{"compound": "aqueous conversion of [La(C2HO4)(H2O)7]²⁺ (capped square antiprismatic, singlet, ligand bound by 2 carboxyl O, protonated at carboxyl O) to [La(C2HO4)(H2O)8]²⁺ (capped square antiprismatic, singlet, ligand bound by 1 carboxyl O, protonated at carboxyl O)", "system": "balanced by liquid water; ligand, in any protonation state: oxalate", "method": "PBE0-D3(BJ)/SMD//B3LYP-D4 with no outer waters", "remark": "not checked against measurements", "change in standard Gibbs free energy at 25 °C [kJ/mol]": 8.5}
{"compound": "amorphous gallium-zinc oxide (5:1 Ga:Zn)", "system": "Ga atom (bonded to 4 O; 2.97 Å from the defect) at interstitial H (charge -1; as H on metal; nearest metals Ga at 1.5 Å, Ga at 2.4 Å, Ga at 2.6 Å, Ga at 3.0 Å and Ga at 3.1 Å)", "method": "LAK on r²SCAN geometries", "remark": "such values missed their lab check; a learned potential made the glass; usually not the lowest form at this charge", "NQCC C_Q for Ga-71 [MHz]": 10.9}
{"compound": "amorphous SiO2 with one OH group to six Si, containing one interstitial Co atom", "system": "Fermi level at mid-gap", "method": "PBEsol on r²SCAN geometries", "remark": "not checked against measurements; the glass is a bond-switching model", "most stable charge state [e]": 1}
{"compound": "monoclinic ZrO2", "space_group": "P21/c", "system": "gallium substituting for zirconium adjacent to gallium substituting for zirconium, charge -1, spin 1/2, about C1 symmetry, nucleus: O with 1 Ga at 1.98 Å and 1 Zr at 2.20 Å, with the most spin", "method": "PBEsol on HSE06 geometries", "remark": "this charge is never the stable one", "¹⁷O isotropic hyperfine coupling constant [MHz]": -28.7, "anisotropic ¹⁷O hyperfine coupling constant b (A∥ = a + 2b) [MHz]": -93.5, "¹⁷O quadrupolar coupling constant C_Q [MHz]": -9.70, "site spin magnetisation (Voronoi-cell integration) [electrons]": 0.631}
{"compound": "reaction MoO2(acac)2* → MoO2(CH3C(O)CC(CH3)O)(acac)* + H* on Mo(110) precovered with 14.3 Al per nm²", "system": "1.75 nm² cell, acac: acetylacetonate", "method": "harmonic transition-state theory on r²SCAN+rVV10//rev-vdW-DF2", "remark": "the same calculation in rev-vdW-DF2 missed its lab check on clean surfaces' barriers; the barrier may be too high, as the path starts above the reactants' lowest state; may be too fast, as any rise to the separated fragments isn't counted", "log10 of the rate constant of the forward reaction in s⁻¹ at 200 °C": 2.0, "log10 of the rate constant of the forward reaction in s⁻¹ at 300 °C": 4.1, "log10 of the rate constant of the forward reaction in s⁻¹ at 400 °C": 5.5, "common logarithm of the reaction probability per molecule striking the surface from the gas at 300 °C": 0.0}
{"compound": "amorphous indium-gallium oxide (1:1 In:Ga)", "system": "In atom (neighbours O at 2.04, 2.05, 2.10 and 2.28 Å; nearest metal Ga at 3.07 Å; 2.33 Å from the defect) at an O vacancy with one H 3.4 Å away (charge 0; as H on metal; the missing O was bonded to 3 In and 1 Ga; the metals nearest to the vacant site are In at 1.6 Å, Ga at 2.2 Å, In at 2.3 Å, In at 3.3 Å and Ga at 3.6 Å)", "method": "HSE06 on r²SCAN geometries", "remark": "a learned potential made the glass; this form is never the stable one in HSE06", "N_s↑ − N_s↓ in the atom's PAW sphere [electrons]": 0.029, "p component of the local spin magnetization in the PAW sphere [electrons]": 0.035, "local d spin magnetization in the PAW sphere [electrons]": 0.014}
{"compound": "(0001) face of ruthenium with 25% of its hcp hollows filled by oxygen in a 2×2 superstructure", "system": "O atom (in C12H9Co2O6; bonded to C; O-C 1.18 Å) of reacted dicobalt hexacarbonyl tert-butylacetylene (split into C12H9Co2O6 (on O and Ru) and H (on Ru)), coverage 0.57 per nm²", "method": "RPBE ΔSCF on r²SCAN+rVV10 geometries", "remark": "its lab check passed, but had no case like this; other products may be lower", "BE(O 1s) relative to the Fermi edge with single-line experimental calibration [eV]": 531.05}
{"compound": "(0001)-oriented β-Si3N4 with 6.0 NH2 and 6.0 NH surface species per nm²", "system": "band of the Si-N stretch of NH2 bonded to Hf and Si (one mode per cell) at the reacting site after the step N-H* + Hf(NEtMe)4 → N-Hf(NEtMe)3* + HNEtMe, 1.5 nm² cell", "method": "r²SCAN+rVV10", "remark": "the product may have lower forms", "mean length of the bonds involved in the stretch [Å]": 1.757, "Cartesian force constant of the bonded pair projected onto the bond axis [eV/Å²]": 17.1, "relative contribution of the named vibration to the band [%]": 78}
{"compound": "hydroxylated (001) face of anatase-phase TiO2 bearing 4.7 terminal OH groups per square nanometer", "system": "Zr atom (in C8H26N4Zr; bonded to 4 N, and to 2 O of the surface) of reacted Zr(NMe2)4 (turned into C8H26N4Zr (with H2 from the slab, on O)), coverage 0.78 per nm²", "method": "r²SCAN+rVV10", "remark": "the real surface's full reconstruction is left out; other products may be lower", "d_min(Zr–N) [Å]": 2.07, "longest Zr–N bond length [Å]": 2.41, "smallest r(Zr–O) to a substrate atom [Å]": 2.05, "d_max(Zr–O_surf) [Å]": 2.37, "perpendicular height above the outermost heavy atom of the adsorbate-free substrate [Å]": 1.7}
{"compound": "ceria (CeO2)", "system": "gadolinium substituting for cerium", "method": "DFT-HSE06", "remark": "not checked against measurements", "highest stable charge state [e]": 3, "lowest charge state that is stable [e]": -1}
{"compound": "amorphous In-Ga oxide (In:Ga = 2:1)", "system": "In atom (bonded to 5 O; 3.61 Å from the defect) at an O vacancy (charge 0; the missing O was bonded to 1 In and 2 Ga; nearest metals In at 1.8 Å, Ga at 1.8 Å, Ga at 2.7 Å, Ga at 3.0 Å and In at 3.6 Å)", "method": "DFT-r2SCAN", "remark": "not checked against measurements; a learned potential made the glass; the structure isn't a minimum in HSE06; it may ionize in a larger cell; with the core hole its sign may differ", "initial-state In 1s core-level binding energy shift relative to the In average in the defect-free film [eV]": -0.42, "In 1s binding energy shift without final-state effects, relative to the same atom in the absence of the defect [eV]": 0.01}
{"compound": "interstitial O near the interface of SiO2 on Si0.75Ge0.25(110) strained to Si", "system": "1.8 Å into the Si0.75Ge0.25 from interface 1, bonded to 2 Si at charge 0, bonded to 2 Si at charge -2", "method": "DFT-r2SCAN", "remark": "one site in one model; shallow levels aren't counted", "stable charge from the valence band maximum to the conduction band minimum of Si0.75Ge0.25 [e]": 0.00}
{"compound": "substitutional Cl on the O site in amorphous In-Zn-O (In:Zn = 2:1)", "system": "at an O site originally bonded to In at 2.07 Å, In at 2.15 Å, In at 2.23 Å, In at 2.52 Å", "method": "DFT-HSE06", "remark": "a learned potential made the glass; not checked against measurements; one site in one model; includes a lasting rearrangement of the glass", "Fermi level, counted upwards from the conduction band minimum, at which the ion takes two electrons and parts into a neutral O vacancy and a distant ion (charge +1) [eV]": 0.68}
{"compound": "ZrCl4/F-covered GaN(0001), 3 F per 4 top Ga", "system": "coverage 0.95 per nm², intact", "method": "r²SCAN+rVV10", "remark": "the slab has an unscreened polarization field; a bond of the surface opens", "adsorbate charge state from Bader charge analysis (net charge, electron gain negative) [e]": 0.28, "change in vacuum level on adsorption [eV]": -0.09}
{"compound": "gaseous MoCpBr", "system": "name: bromo(cyclopentadienyl)molybdenum", "method": "binary-encounter-Bethe (BEB) theory on G0W0 levels//ωB97X-D3(BJ)", "remark": "not checked against measurements", "total electron-impact ionization cross section at the peak [Å²]": 22.9, "incident electron energy at maximum ionization cross section [eV]": 66}
{"compound": "elementary step Si2H6* → 2 SiH3* on a C54-TiSi2(111) slab with Si termination and 10.3 CH3/nm² precoverage", "system": "1.36 nm² cell", "method": "r²SCAN+rVV10//rev-vdW-DF2", "remark": "the same calculation in rev-vdW-DF2 missed its lab check on clean surfaces' barriers; the layer has a lower arrangement that the search missed; the barrier may be too high, as the path starts above the reactants' lowest state; the surface itself rearranges; the program warned about an electronic state; counts from the reactant's rearranged layer; the top may be too high, as its layer is in a higher form than the reactant's; may include a further rebuilding of the surface; the barrier may be too low, as DFT didn't follow the whole path", "E_a,app (from the gas-phase reactant) [eV]": 3.26}